harmonic transition-state theory on optB88-vdW//rev-vdW-DF2 run on HCN* dissociation to CH* + N* on Si-terminated RhSi(011), a MnP-type structure indexed with b < a < c (remark: the same calculation in rev-vdW-DF2 missed its lab check on barriers) finished: log₁₀ of the forward rate constant kf (s⁻¹) at 200 °C = -11.0, log₁₀ of the forward rate constant kf (s⁻¹) at 300 °C = -6.8, log₁₀ of the forward rate constant kf (s⁻¹) at 400 °C = -3.9, base-10 logarithm of the per-site reverse rate constant in s⁻¹ at 300 °C and unit coverages = 4.8, log10 of the reactive uptake coefficient per gas-surface collision at T = 300 °C = -15.2
CCSD(T)//PBE0-D3(BJ) run on gas-phase reaction SiMe3(iBu) → SiHMe3 + Me2C=CH2 (remark: not checked against measurements) finished: ΔH_298K for the reaction = 104.1 kJ mol⁻¹
r2SCAN run on indium zinc oxide (amorphous, 1 In per 3 Zn), O atom (bonded to 2 In and 2 Zn; to 2 In and 1 Zn without the defect; 2.97 Å from the defect) at interstitial H (charge -1; as a hydroxyl; nearest metals Zn at 2.4 Å, Zn at 2.4 Å, In at 2.5 Å, In at 2.6 Å and Zn at 3.4 Å) (remark: such values missed their lab check; a learned potential made the glass; it may ionize in a larger cell; metals trap two of the electrons, and in HSE06 such forms are almost never as stable as charge +1) finished: C_Q(¹⁷O) = 4.16 MHz, electric-field-gradient (EFG) asymmetry η = 0.74
r²SCAN-D4//PBE0-D3(BJ) run on the gas-phase reaction Y(NMe2)3 → YH(NMe2)2 + MeN=CH2 (remark: not checked against measurements; the saddle lies below the separated products) finished: Δ‡H at 298 K (one step) = 96.0 kJ mol⁻¹